First-principles data

| Crystal | Case | Theory | Remark | Result |
|---|---|---|---|---|
| reaction Ni(tmeda)Cl* → Ni(tmeda)* + Cl* on Al/Ni-terminated NiAl(110) | tmeda: tetramethylethylenediamine | rev-vdW-DF2 | this method puts whole depositions too far uphill | reaction energy (each species adsorbed separately) 0.12 eV |
| the reaction SiClOC(CH3)(CHC(CH3)(O))* → acac* + SiCl* on Si-terminated IrSi(011) (axes b < a < c) | acac: acetylacetonate | r2SCAN+rVV10//rev-vdW-DF2 | not checked against measurements | reaction energy (each species adsorbed separately) 0.80 eV |
| a-HfO₂ slab with 6.7 surface OH per nm² | reaction O-H* + Hf(NMe2)4 → O-Hf(NMe2)3* + HNMe2 (Hf(NMe2)4 = tetrakis(dimethylamido)hafnium) at a full inhibitor layer of ethanethiol (bound by EtSH + OH* → C2H5S* + H2O; 3.3 per nm²), 1.19 nm² cell | ωB97M-V//r2SCAN+rVV10 | not checked against measurements; one patch of a glass that a learned potential made | reaction energy (from the separated reactants to the adsorbed products) -1.11 eV; reaction energy (from the separated reactants to the separated products) -1.31 eV |
| bond-breaking step that turns adsorbed NH₂NH into adsorbed NHNH plus hydrogen adatom on Hf/N-terminated HfN(100) | - | r2SCAN+rVV10//rev-vdW-DF2 | not checked against measurements; the program warned about an electronic state | reaction energy (each species adsorbed separately) -0.49 eV |
| Pt(111) with 8.4 F per nm² on its terrace | etch step *PtF5 + *F → PtF6(g) (the Pt is an adatom, and takes F from the terrace), 1.07 nm² cell | r2SCAN+rVV10 | not checked against measurements; its electronic state is in doubt; the initial surface has a lower form; the open-shell product is less sure | reaction energy (to the separated products) 2.73 eV |
| H-covered Si(110) | reaction SiH3(g) + H* → SiH4(g) (abstraction by a radical) at a surface Si atom, 1.25 nm² cell | rev-vdW-DF2//r2SCAN+rVV10 | not checked against measurements | reaction energy (from the separated reactants to the separated products) -0.54 eV; reaction energy (from the separated reactants to the adsorbed products, before desorption) -0.70 eV; desorption energy of the gaseous product 0.16 eV |
| dissociation of adsorbed SiF₃CH₃ into adsorbed CH₃ and adsorbed SiF₃ on the Ru/Si-terminated (110) surface of CsCl-type RuSi | - | rev-vdW-DF2 | not checked against measurements | reaction energy (each species adsorbed separately) -0.08 eV |
| clean In0.5Ga0.5As(001)-β2(2×4) | reaction 2 As (top layer) → As2(g) + a dimer vacancy (desorption of a group V dimer) at the two atoms of one dimer (bare As and bare As), the dimer is a top one, 2.75 nm² cell | rev-vdW-DF2//r2SCAN+rVV10 | not checked against measurements; for the first to leave a perfect terrace; one random arrangement of the alloy | reaction energy (to the separated products) 2.81 eV |